According to RPBE, CaSO4 (F-43m, #216) (-1% uniaxial strain along [111]) has a CBM effective mass of 0.71 m_0.
According to PBEsol, MgZn4S3Se2 (R3m, #160) (-2.4% biaxial strain in the (0001) plane) has an atomic volume of 20.5 A^3/atom.
According to MACE-MPA-0 (machine-learned potential), In10GaSn (C2) has an atomic volume of 26.7 A^3/atom.
According to PBE, Gd3SnC (Pm-3m) has a theoretical VBM–CBM gap of 0.00 eV.